1. Dy2Pd2In(110) surface (P4/mbm), outermost layer half a plane of In, subsurface Dy: r²SCAN outer atoms move out from slab middle (In) -0.15 Å
2. Sc2Rh5AlB2(110) surface (P4/mbm), outermost layer half a plane of Al, subsurface ScRh2: r²SCAN outer atoms move out from slab middle (Al) -0.22 Å
3. FeP3O11 (C2/c), (10-1) surface, ending in O over O: r2SCAN+U outer atoms move out from slab middle (O) 0.29 Å
4. Sr6YMn(BO3)6(3-10) surface (P-1), outermost layer 2 O, subsurface O: r2SCAN+U outer atoms move out from slab middle (O) -0.24 Å
5. ZrTi2N4 (Cmcm), (100) surface, ending in ZrTi2N4 over ZrTi2N4: r²SCAN outer atoms move out from slab middle (Zr) 0.00 Å, outer atoms move out from slab middle (Ti) -0.21 Å
6. NiPtIrO6 (P-31c), (0001) surface, ending in half a plane of Ni over 3 O: r²SCAN outer atoms move out from slab middle (Ni) -0.59 Å
7. rock-salt YSb(111) surface (Fm-3m), outermost layer half a plane of Sb, subsurface Y: r2SCAN+rVV10 outer atoms move out from slab middle (Sb) -0.03 Å
8. Heusler Co2VAl(110) surface, outermost layer Co2VAl, subsurface Co2VAl: r²SCAN outer atoms move out from slab middle (V) -0.04 Å, outer atoms move out from slab middle (Al) 0.11 Å, outer atoms move out from slab middle (Co) -0.12 Å
9. Sr5Cu2O8(110) surface (I4/mmm), outermost layer half a plane of Sr, subsurface 4 O: r²SCAN (remark: The ionisation energy lies outside the usual range, so it may be wrong) outer atoms move out from slab middle (Sr) -0.42 Å
10. NaGe6As6 (C2/m), (001) surface, ending in half a plane of Na over As: r²SCAN outer atoms move out from slab middle (Na) -0.40 Å
11. ScGa2(001) surface (Imma), outermost layer Sc, subsurface 2 Ga: r²SCAN outer atoms move out from slab middle (Sc) -0.25 Å
12. UCuGa(0001) surface (P63/mmc), outermost layer half a plane of U, subsurface CuGa: r²SCAN outer atoms move out from slab middle (U) 0.02 Å